## GaAlB3N5 in R3m, at 20 GPa
PET-MAD-S 1.6 (machine-learned potential) results
directionally averaged lattice thermal conductivity κL at 300 K: 101.0 W/(m K)
κL perpendicular to c at 300 K: 132.2 W/(m K)
directionally averaged lattice thermal conductivity at 300 K without isotope scattering: 111.1 W/(m K)

## GeSi5 in P3m1, #156, pressurized to 0.5 GPa
PET-MAD-S 1.6 (machine-learned potential) results
directionally averaged lattice thermal conductivity κL at 300 K: 70.89 W/(m K)
κL perpendicular to c at 300 K: 81.20 W/(m K)
c-axis phonon thermal conductivity κph at T = 300 K: 50.25 W/(m K)
directionally averaged lattice thermal conductivity at 300 K without isotope scattering: 80.15 W/(m K)

## Lu2SiO5 in I41/amd
PET-MAD-S 1.6 (machine-learned potential) results
directionally averaged lattice thermal conductivity κL at 300 K: 4.392 W/(m K)
κL perpendicular to c at 300 K: 5.132 W/(m K)
c-axis phonon thermal conductivity κph at T = 300 K: 2.913 W/(m K)
directionally averaged lattice thermal conductivity at 300 K without isotope scattering: 4.398 W/(m K)
measured: Lu2SiO5 (monoclinic C, C2/c): thermal conductivity 5.3 W/(m K) (single crystal)

## ordered BaTe0.25S0.75 in Pm-3m, #221
PBEsol results
directionally averaged lattice thermal conductivity κL at 300 K: 2.768 W/(m K)
directionally averaged lattice thermal conductivity at 300 K without isotope scattering: 2.778 W/(m K)